Q: What does DFT-LDA give for Hf2MnCo3 (R-3m)?
A: The M_orb for the most magnetic atomic species is -0.006 μ_B, the ν (Hill average) is 0.306, the polycrystalline P-wave velocity is 5.269 km s⁻¹, the shear sound speed (polycrystalline) is 2.784 km s⁻¹ and the Debye temperature (elastic) is 396.5 K.